AFQMC on the volume (with the RPA's size correction and r2SCAN's curve) gives BeN2W in Pnnm a bulk modulus by AFQMC of 253 GPa and a volume by AFQMC of 8.87 Å³ per atom. AFQMC on the volume (with the RPA's size correction) predicts that Ba3CaO8Si2 in P-3m1 has a bulk modulus by AFQMC of 92 GPa, a volume by AFQMC of 15.17 Å³ per atom and a correction by AFQMC to the volume of -0.6 %. AFQMC on the volume (with the RPA's size correction) gives O7Sc2Ti2 in C2/m a bulk modulus by AFQMC of 136 GPa, a volume by AFQMC of 13.02 Å³ per atom and a correction by AFQMC to the volume of -0.5 %.